Calculated properties

an isolated pair of neutral Cr and Hf atoms, lowest electronic state found, spin-unrestricted by scalar-relativistic Hartree-Fock (remark: unlike r2SCAN's) -> twice the total spin projection (2S_z) at 0.35 Å 0.00, twice the total spin projection (2S_z) at 1.3 Å 2, twice the total spin projection (2S_z) at 1.4 Å 2, twice the total spin projection (2S_z) at 1.5 Å 4, twice the total spin projection (2S_z) at 1.6 Å 4, twice the total spin projection (2S_z) at 1.8 Å 4